Simulation summary

the aqueous equilibrium [Al(H2O)6]³⁺ + C2H4O7P2⁴⁻ ⇌ [Al(C2H4O7P2)(H2O)4]⁻ + 2 H2O (ligand, in any protonation state: 1-hydroxyethane-1,1-diphosphonate) was studied in PBE0-D3(BJ)/SMD//B3LYP-D4 with 12 explicit outer waters (remark: the same calculation in ωB97M-V/SMD missed its lab check; the method's mean absolute error on like measurements is 2.2 log units), where its log10 of the binding constant at 25 °C equals 23.5.
Within r2SCAN, Si on Hf's site next to interstitial H in HfZrO4 (space group Pc) (polar orthorhombic phase, Hf and Zr in alternate (001) planes, charge -1, C1 symmetry, local vibrational mode: the 6th highest of 6, mainly a stretch of O-Si) (remark: its lab check passed, but had no case like this) is found to have a harmonic wavenumber of 833 cm-1, a harmonic wavenumber (³⁰Si in place of ²⁸Si at the defect's Si) of 824 cm-1 and a harmonic wavenumber (¹⁸O in place of ¹⁶O at an O 1.66 Å from the defect's Si) of 807 cm-1.
Tetrakis(dimethylamido)hafnium adsorbed on a full inhibitor layer of benzotriazole (bound by benzotriazole → C6H4N3* + ½ H2; 4.7 per nm²) on bare Cu(111) (1.48 nm² cell) was studied in rev-vdW-DF2//r²SCAN+rVV10 (remark: not checked against measurements), where its molecular adsorption energy (negative if bound) equals -0.59 eV.
Within LC-ωPBE-D3(BJ)/SMD//B3LYP-D4 with no outer waters, the ligand exchange [Y(H<sub>2</sub>O)<sub>8</sub>]³⁺ + F⁻ → [YF(H<sub>2</sub>O)<sub>7</sub>]²⁺ + H<sub>2</sub>O in water (remark: the same calculation in ωB97M-V/SMD missed its lab check; the method's mean absolute error on like measurements is 8.8 log units) is found to have a log10 of the binding constant at 25 °C of 17.4.
Within r2SCAN, a Si•(Si₂O) dangling bond near the SiO<sub>2</sub>/Si<sub>0.75</sub>Ge<sub>0.25</sub>(001) interface with the Si<sub>0.75</sub>Ge<sub>0.25</sub> held to the Si in-plane lattice (0.7 Å into the Si0.75Ge0.25 from interface 2, total charge 0, reaction: Si-H + HF → Si-F + H2) (remark: one path at one site in one model; an end point may not be fully relaxed; not checked against measurements) is found to have a forward barrier of 1.23 eV.
NH<sub>3</sub>(ad) → NH<sub>2</sub>(ad) + H(ad) on Cp/Rh(111) (Cp precoverage 1.3 × 10¹⁴ cm⁻²) (1.57 nm² cell) was studied in rev-vdW-DF2 (remark: this method missed its lab check on clean surfaces' barriers), where its activation barrier from the adsorbed reactant equals 1.31 eV, its reverse activation barrier from the separately adsorbed products equals 1.26 eV and its energy of the transition state relative to the gas-phase reactant equals 0.34 eV.
Within LAK on r²SCAN geometries, an O atom (bonded to 2 In, 1 Ga and 1 Zn at 1.85 to 2.34 Å) in a-InGaZnO (In:Ga:Zn = 5:1:3) (defect-free, quenched sample 1) (remark: such values missed their lab check; a learned potential made the glass) is found to have a quadrupole coupling C_Q of ¹⁷O of -2.55 MHz.
the SiHOH* ⟶ OH* + SiH* dissociation on the mixed Ru/Si-terminated (110) facet of RuSi (CsCl type) was studied in RPBE//rev-vdW-DF2 (remark: not checked against measurements), where its reaction energy (each species adsorbed separately) equals 0.83 eV.